Calculated properties

crystal	case	functional	remark	result
baddeleyite (ZrO2)	Cu(i)	DFT-r2SCAN	-	distance from the Cu atom to its nearest neighbour, O (charge -1) 1.95 Å
beta-Ga2O3	Cu(Ga), Wyckoff position 4i, 6-fold coordinated by O, average bond length 2.00 Å	DFT-r2SCAN	this charge state isn't settled	distance from the Cu atom to its nearest neighbour, O (charge +2) 1.88 Å; displacement of the Cu atom from the lattice site (charge +2) 0.06 Å